{"compound": "Sc2GeN", "space_group": "P63/mmc, No. 194", "method": "PBEsol", "density of states within about 0.2 eV of the Fermi level [states/eV per atom]": 0.296}
{"compound": "Co2Mo2Si3Ge", "space_group": "P4mm", "method": "BEEF-vdW", "density of states within about 0.2 eV of the Fermi level [states/eV per atom]": 0.853}